Simulation summary

VTi2SiC4 (space group P3m1), lattice fixed to that of TaTi2SiC4
functional: DFT (PBEsol)
remark: without LO-TO splitting
ω_max(Γ): 715 1/cm